DFT results

Crystal	Space group	Theory	Remark	Result
monoclinic Li<sub>2</sub>Cd<sub>2</sub>TeO<sub>6</sub>	C2/m, No. 12	r2SCAN	-	convex hull distance ΔE<sub>hull</sub> 67 meV per atom; cohesive energy E<sub>c</sub> 3.75 eV atom⁻¹; crystallographic density D<sub>x</sub> 5.52 g/cm³; ΔH<sub>f</sub> (incl. SOC) -1.505 eV atom⁻¹
V5Ru2Ir	I4/mmm	r2SCAN	-	real dielectric function ε<sub>1</sub>(633 nm) 0.53; imaginary relative permittivity (2nk) at 633 nm 37
monoclinic RbAgBiBr<sub>6</sub>	C2, No. 5	r2SCAN+rVV10	-	main component V<sub>zz</sub> of the EFG tensor at Bi 14.9 ×10²¹ V/m²; EFG asymmetry parameter η at the Bi site 0.50; unsigned quadrupole coupling constant (QCC) of Bi 152 MHz; highest pure quadrupole resonance frequency of bismuth 24.9 MHz
MgPt6In	P4/mmm	r2SCAN	-	shear elastic modulus 77.7 GPa; Young modulus 208 GPa; Poisson ratio 0.34; crystallographic density D<sub>x</sub> 17.4 g/cm³; bulk modulus B 213 GPa; universal elastic anisotropy index 0.44
orthorhombic MgPt<sub>6</sub>Zn<sub>5</sub>	Immm, No. 71	r2SCAN	-	average volume of magnesium atoms by Bader partitioning 4.9 Å^3; average volume of platinum atoms by Bader partitioning 19.2 Å^3; average volume of zinc atoms by Bader partitioning 10.3 Å^3
W3Ni2Ir2	Cmmm	r2SCAN	-	main component V<sub>zz</sub> of the EFG tensor at Ni 4.67 ×10²¹ V/m²; EFG asymmetry parameter η at the Ni site 0.16; unsigned quadrupole coupling constant (QCC) of Ni 18.3 MHz; highest pure quadrupole resonance frequency of nickel 9.17 MHz
LaRh3Cu2	P6/mmm	r2SCAN	-	E<sub>f</sub> -0.35 eV atom⁻¹
orthorhombic V<sub>2</sub>MoB<sub>4</sub>	Immm, No. 71	r2SCAN	metallic, and in good metals electrons carry most of the heat	Pugh's ductility index (B/G) 1.30; longitudinal sound velocity 9.76 km/s; shear-wave speed c<sub>s</sub> 6.01 km/s; average sound velocity 6.63 km/s; Debye temperature 955 K; minimum lattice thermal conductivity 2.8 W/(m K)